Simulation summary

rhombohedral perovskite lanthanum aluminate, interstitial lithium atom / r2SCAN, against HSE06's band edges / donor ionization energy 0.43 eV / ionization energy of the deepest defect level, measured from the nearer band edge 0.43 eV
O11Ta2W2 in R-3m, substitutional chlorine impurity at the oxygen site / r2SCAN+rVV10, against HSE06's band edges / donor ionization energy 0.72 eV / ionization energy of the deepest defect level, measured from the nearer band edge 0.72 eV
Ga4SnSb2Te in I-42m, interstitial Li / a hydrogen-like model (on r2SCAN+rVV10's band mass) (remark: a hydrogen-like estimate) / donor ionization energy 0.00 eV / ionization energy of the deepest defect level, measured from the nearer band edge 0.00 eV
ordered Hg0.25Cd0.75S in P-43m, substitutional thallium impurity at the cadmium site / r2SCAN+rVV10, against HSE06's band edges / donor ionization energy 0.11 eV / ionization energy of the deepest defect level, measured from the nearer band edge 0.11 eV